DFT results

HgCd3S2Se2 in Pmm2, no. 25 / PBEsol / bulk modulus: 57 GPa
hcp Pb in P63/mmc / PBE+rVV10L (remark: without LO-TO splitting) / highest zone-center phonon frequency: 72 cm-1